When PbRh10Sn (C2/m) is calculated with PBEsol (remark: without LO-TO splitting), the highest optical phonon frequency at Γ is 232 1/cm. When alpha-Cr2Ti (+2.25% shear strain between [001] and [110]) is calculated with r²SCAN (remark: without LO-TO splitting), the highest optical phonon frequency at Γ is 411 1/cm. When SrBi2ZrO6 (R3) is calculated with PBEsol (remark: without LO-TO splitting), the highest optical phonon frequency at Γ is 604 1/cm. We ran HSE06 on L12 NbRu3 (Pm-3m) (remark: without LO-TO splitting) and found that its highest optical phonon frequency at Γ is 203 1/cm. When Au5Ta (C2/m) (at 12 GPa) is calculated with PET-OMAD-S (machine-learned potential) (remark: without LO-TO splitting), the highest optical phonon frequency at Γ is 183 1/cm. When ordered Ge0.625Si0.375 (Cm) (+2% biaxial strain in the (010) plane) is calculated with PBEsol (remark: without LO-TO splitting), the highest optical phonon frequency at Γ is 392 1/cm. We ran r²SCAN on CN2Si (Pmn21) (+3% biaxial strain in the (001) plane, other dimensions held) (remark: without LO-TO splitting) and found that its highest optical phonon frequency at Γ is 1124 1/cm. When CdO7Zn6 (R3m) is calculated with PBEsol (remark: without LO-TO splitting), the highest optical phonon frequency at Γ is 569 1/cm. When Nb4N5 (I4/m) (+0.75% uniaxial strain along [100]) is calculated with MACE-MPA-0 (machine-learned potential) (remark: without LO-TO splitting), the highest optical phonon frequency at Γ is 508 1/cm. We ran r²SCAN on MgCu2SnSeTe3 (Cm) (remark: without LO-TO splitting) and found that its highest optical phonon frequency at Γ is 279 1/cm. When O8PbRb2Se2 (R-3m) is calculated with PBEsol (remark: without LO-TO splitting), the highest optical phonon frequency at Γ is 882 1/cm. When In3Ga2P2Sb3 (C2) (-1.6% biaxial strain in the (010) plane) is calculated with PBEsol (remark: without LO-TO splitting), the highest optical phonon frequency at Γ is 339 1/cm. We ran PBEsol on Ba2FeO6Sb (Fm-3m) (remark: not the ground state; without LO-TO splitting) and found that its highest optical phonon frequency at Γ is 675 1/cm. We ran CHGNet 0.3.0+D3(BJ) (machine-learned potential) on Mg3Mn3Se4Te2 (P3m1) (remark: not the ground state; without LO-TO splitting) and found that its highest optical phonon frequency at Γ is 245 1/cm. We ran PBEsol on AlSnY6 (P4/mmm) (remark: without LO-TO splitting) and found that its highest optical phonon frequency at Γ is 197 1/cm. We ran PBEsol on wolframite-type magnesium tungsten oxide (P2/c) (+1.6% biaxial strain in the (001) plane, other dimensions held) (remark: without LO-TO splitting) and found that its highest optical phonon frequency at Γ is 882 1/cm. Experimentally, unstrained MgWO4 (wolframite, P2/c) has a highest zone-centre phonon of 916.8 cm⁻¹ (298 K, highest Raman-active mode, Ag; infrared modes not listed, Raman spectroscopy).